Simulation summary

## a-InGaZnO₄ at a low density of 5.24 g/cm³, Zn atom (with a share of the trapped electrons; neighbours O at 1.97, 2.09 and 2.11 Å; nearest metal Ga at 2.49 Å; 1.76 Å from the defect) at an O vacancy (charge 0; the missing O was bonded to 1 In, 1 Ga and 1 Zn; nearest metals Ga at 1.4 Å, Zn at 1.8 Å, In at 2.2 Å, Zn at 3.0 Å and In at 3.5 Å)
HSE06 ΔSCF on r2SCAN geometries results
remark: not checked against measurements; a learned potential made the glass
Zn 2p core-level shift (CLS) from the mean Zn binding energy in the pristine film: -0.23 eV

## amorphous In-Ga-Zn-O (In:Ga:Zn = 5:1:3), Zn atom (with a share of the trapped electrons; neighbours O at 2.03, 2.03 and 2.07 Å; nearest metal In at 2.62 Å; 2.39 Å from the defect) at interstitial H (charge -1; as a hydroxyl; nearest metals Zn at 2.4 Å, In at 2.6 Å, Zn at 2.6 Å, In at 2.7 Å and Zn at 2.9 Å)
LAK ΔSCF on r2SCAN geometries results
remark: not checked against measurements; a learned potential made the glass; it may ionize in a larger cell; metals trap two of the electrons, and in HSE06 such forms are almost never as stable as charge +1; includes a lasting rearrangement of the glass; without the cell's charged background, about 0.2 eV higher per unit of positive charge
Zn 2p core-level shift (CLS) from the mean Zn binding energy in the pristine film: 0.06 eV

## amorphous In-Ga-Zn oxide (In:Ga:Zn = 3:1:1), Zn atom (neighbours O at 1.97, 2.00 and 2.00 Å; H at 1.76 Å; nearest metal In at 3.08 Å; 1.76 Å from the defect) at an O vacancy holding two H (charge +2; as one H on metal and a hydroxyl; the missing O was bonded to 1 In and 3 Zn; nearest metals In at 2.0 Å, Zn at 2.1 Å, Zn at 2.3 Å, Zn at 2.8 Å and Zn at 3.1 Å)
r2SCAN ΔSCF results
remark: not checked against measurements; a learned potential made the glass; without the cell's charged background, about 0.2 eV higher per unit of positive charge
Zn 2p core-level shift (CLS) from the mean Zn binding energy in the pristine film: 0.57 eV

## amorphous In-Ga-Zn oxide (In:Ga:Zn = 2:1:2), Zn atom (neighbours O at 1.94, 2.06 and 2.12 Å; H at 1.54 Å; nearest metal Zn at 2.95 Å; 1.54 Å from the defect) at interstitial H (charge -1; as H on metal; nearest metals Zn at 1.5 Å, Zn at 1.9 Å, Zn at 2.3 Å, In at 2.7 Å and Zn at 3.3 Å)
HSE06 ΔSCF on r2SCAN geometries results
remark: not checked against measurements; a learned potential made the glass; usually not the lowest form at this charge; includes a lasting rearrangement of the glass; without the cell's charged background, about 0.2 eV higher per unit of positive charge
Zn 2p core-level shift (CLS) from the mean Zn binding energy in the pristine film: 0.11 eV

## amorphous In-Ga-Zn-O (In:Ga:Zn = 1:3:2), Zn atom (neighbours O at 1.96, 1.97, 1.98 and 2.04 Å; nearest metal Zn at 3.08 Å), defect-free, melt-quenched sample 7
LAK ΔSCF on r2SCAN geometries results
remark: not checked against measurements; a learned potential made the glass
Zn 2p core-level shift (CLS) from the mean Zn binding energy in the pristine film: 0.00 eV

## amorphous In-Ga-Zn-O (In:Ga:Zn = 1:1:4), Zn atom (with a share of the trapped electrons; neighbours O at 2.03, 2.03 and 2.04 Å; nearest metal Zn at 2.67 Å; 1.66 Å from the defect) at an O vacancy holding one H (charge -1; as H on metal; the missing O was bonded to 1 Ga and 2 Zn; nearest metals Zn at 1.6 Å, Zn at 1.7 Å, Zn at 2.1 Å, Zn at 2.2 Å and Zn at 3.3 Å)
r2SCAN ΔSCF results
remark: not checked against measurements; a learned potential made the glass; it may ionize in a larger cell; metals trap two of the electrons, and in HSE06 such forms are almost never as stable as charge +1; includes a lasting rearrangement of the glass; without the cell's charged background, about 0.2 eV higher per unit of positive charge
Zn 2p core-level shift (CLS) from the mean Zn binding energy in the pristine film: -0.01 eV

## amorphous Ga-Zn oxide (Ga:Zn = 1:5), random atom, defect-free
LAK ΔSCF on r2SCAN geometries results
remark: not checked against measurements; a learned potential made the glass
Zn 2p chemical shift with respect to the average Zn 2p binding energy in the defect-free film, highest of 4 sites: 0.91 eV
1-standard-deviation spread of the Zn 2p XPS chemical shift over 4 sites: 0.48 eV

## a-InZnO (In:Zn = 1:3), Zn atom (neighbours O at 1.87, 1.87 and 1.89 Å; nearest metal Zn at 3.10 Å; 2.71 Å from the defect) at an O vacancy (charge +2; the missing O was bonded to 1 In and 3 Zn; nearest metals Zn at 2.0 Å, Zn at 2.3 Å, In at 2.6 Å, Zn at 2.7 Å and Zn at 3.3 Å)
HSE06 ΔSCF on r2SCAN geometries results
remark: not checked against measurements; a learned potential made the glass; without the cell's charged background, about 0.2 eV higher per unit of positive charge
Zn 2p core-level shift (CLS) from the mean Zn binding energy in the pristine film: 0.33 eV

## amorphous In-Zn oxide (In:Zn = 1:5), Zn atom (neighbours O at 1.93, 1.96 and 2.00 Å; H at 1.72 Å; nearest metal Zn at 2.65 Å; 1.72 Å from the defect) at interstitial H (charge -1; as H on metal; nearest metals Zn at 1.7 Å, Zn at 1.9 Å, Zn at 2.3 Å, Zn at 2.6 Å and Zn at 3.1 Å)
HSE06 ΔSCF on r2SCAN geometries results
remark: not checked against measurements; a learned potential made the glass; usually not the lowest form at this charge; without the cell's charged background, about 0.2 eV higher per unit of positive charge
Zn 2p core-level shift (CLS) from the mean Zn binding energy in the pristine film: 0.27 eV

## a-GaZnO (Ga:Zn = 1:1), Zn atom (neighbours O at 1.92, 1.96, 2.00 and 2.16 Å; nearest metal Ga at 2.84 Å), defect-free, melt-quenched sample 1
HSE06 ΔSCF on r2SCAN geometries results
remark: not checked against measurements; a learned potential made the glass
Zn 2p core-level shift (CLS) from the mean Zn binding energy in the pristine film: 0.33 eV

## amorphous In-Ga-Zn-O (In:Ga:Zn = 4:2:3), random atom, undefected
HSE06 ΔSCF on r2SCAN geometries results
remark: not checked against measurements; a learned potential made the glass
lowest Zn 2p core-level shift among 12 sites, relative to the mean Zn 2p binding energy of the defect-free film: -0.35 eV
Zn 2p chemical shift with respect to the average Zn 2p binding energy in the defect-free film, highest of 12 sites: 0.83 eV
1-standard-deviation spread of the Zn 2p XPS chemical shift over 12 sites: 0.38 eV